Simulation summary

When Ba1 Ge1 Sn1 Zn2 (No. 107) is calculated with DFT-r2SCAN, the computed E_gap is 0.00 eV. We ran DFT-r2SCAN on Ce2 N6 Pa1 Sr3 (No. 12) and found that its net magnetization is 0.08 μB/atom. We ran DFT-r2SCAN on N1 Ni2 V4 (No. 227) and found that its mean atomic volume is 11.2 A^3/atom. When Zr5Bi3 (P63/mcm) is calculated with DFT-r2SCAN, the saturation magnetization is 0.083 T and the electron spin polarisation at εF is 20 %.